At the GGA-PBE level, the (001) face of tetragonal MoGe2 (16.4-Å-thick slab) (remark: doubtful: it includes the strain energy of another functional's geometry) shows a specific surface energy of 1.38 J/m^2.
According to MACE-MPA-0+D3(BJ) (machine-learned potential), the (100) face of HfO2 [P42/nmc] (5.4-Å-thick slab) has a specific surface energy of 1.97 J/m^2.
According to MACE-MPA-0 (machine-learned potential), the (100) surface of MgCd3HgTe5 [Imm2] (7.0 Å film) has a specific surface energy of 0.19 J/m^2.
According to GGA-PBEsol, the (11-20) face of ordered W0.5Mo0.5N [P-6m2] (4.3-Å-thick slab) has a specific surface energy of 2.35 J/m^2.